Computed values

amorphous SiOCN with 11% H (modelled as Si40O40N18C10H14), reaction Si-N + H2O → Si-OH + H-N of one molecule with one Si-N bond, at one 1.75 Å bond picked for a low product, with the attacked Si bonded to 2 O and 2 N, and the leaving N to 3 Si at angles of 125° and 126° to the bond, in the product | r²SCAN+rVV10 (remark: the glass is a bond-switching model) | distance between the attacked Si and the leaving N: 3.38 angstrom | r(Si_attacked–O_molecule): 1.59 angstrom | O(molecule)–H(transferred) distance: 3.26 angstrom | distance d(N–H) between the leaving and transferred atoms: 1.01 angstrom